First-principles data

UFe8Al4 (#12), neutral aluminum on the iron site (site 1 of 2), 26 atoms per supercell
functional: LDA
remark: doubtful
electronic density of states near the Fermi level (within about 0.4 eV): 1.209 states/eV per atom
DOS spin polarization near EF: -16.03 %
net spin magnetization integrated over the cell: 16.66 μB
largest local magnetic moment (spin contribution): 1.657 μB

Ti5Re3 (#25)
functional: HSEsol
electronic density of states near the Fermi level (within about 0.4 eV): 0.763 states/eV per atom

Ir2Co3 (#139)
functional: LDA
electronic density of states near the Fermi level (within about 0.4 eV): 1.298 states/eV per atom
DOS spin polarization near EF: -22.20 %
largest local magnetic moment (spin contribution): 1.598 μB

Ba4Mg5Y, (110)-cut slab, ca. 12 Å thick, in the ordered crystal's own setting
functional: vdW-DF2
work function Φ: 2.96 eV